Computed values

| crystal | symmetry | theory | result |
|---|---|---|---|
| Ca2MgAuN | P4/mmm | LDA | c33 138.7 GPa; c44 42.16 GPa; Poisson's ratio from the Hill-averaged bulk and shear moduli 0.261; isotropic aggregate V_P 4.888 km s⁻¹; aggregate shear-wave velocity V_S 2.781 km s⁻¹; elastic Debye temperature θ_D 345.9 K |
| Zr2V3Cu | R-3m | GGA-PBEsol | average volume per atom 15.7 Å3/atom |